We ran r²SCAN+rVV10 on a sheet of MgCuClBr3 (space group Cm) (1 layer) and found that its magnetic moment is 0.17 μB/atom.
When a Sb<sub>Mo</sub> center in VMoN<sub>2</sub> (space group P-6m2, #187) (substitution level 1/8) is calculated with PBEsol, the ΔE<sub>sub</sub> is 5.68 eV.
When the (11-20) surface of ordered CdS<sub>0.5</sub>Se<sub>0.5</sub> (space group P3m1, #156) (slab thickness = 6.4 Å) is calculated with PET-MAD-S 1.6+D3(BJ) (machine-learned potential), the γ<sub>surf</sub> is 0.51 J m-2.
When the (010) surface of In<sub>5</sub>GaAs<sub>6</sub> (space group Cm, #8) (slab thickness = 13.0 Å) is calculated with PBE, the avg. NN distance r<sub>NN</sub> is 2.601 Å, the vertical distance between the film's topmost and bottommost nuclei is 11.50 Å and the minimum atomic pair distance r<sub>min</sub> is 2.500 Å.
When ordered Mo<sub>0.25</sub>W<sub>0.75</sub> (space group Fm-3m, #225) is calculated with PBEsol, the D(E) averaged from about 0.4 eV below to about 0.4 eV above E<sub>F</sub> is 0.516 states/eV per atom, the intraband plasma frequency ω<sub>p</sub> (isotropic average) is 7.553 eV, the direction-averaged ρλ is 7.949 10⁻¹⁶ Ω m² and the ΔE<sub>mix</sub> vs. Im-3m Mo and Im-3m W is -3.015 meV/atom.
When the (110) surface of fcc LaH<sub>3</sub> (slab thickness = 9.7 Å) is calculated with r2SCAN, the IP is 2.54 eV.
We ran revPBE on the (10-10) surface of GeHfO<sub>4</sub> (space group P6<sub>3</sub>mc, #186) (slab thickness = 5.2 Å) and found that its γ<sub>surf</sub> is 1.06 J m-2.
When the (100) surface of KCuS2 (space group Cmcm) (10.8 Å film) is calculated with PBEsol, the computed band-gap energy is 0.37 eV.